Computed values

When Mn3PtS6 in C2/m is calculated with r2SCAN, the G is 27 GPa and the Young's modulus of elasticity is 69 GPa.
We ran r2SCAN+U on cubic spinel CoFe₂O₄ and found that its G is 71 GPa and its Young's modulus of elasticity is 189 GPa.
When Lu₂VMnC₃ in #8 is calculated with PBEsol, the G is 111 GPa and the Young's modulus of elasticity is 273 GPa.
We ran r2SCAN+U on gillespite (BaFeSi₄O₁₀) and found that its G is 29 GPa and its Young's modulus of elasticity is 77 GPa.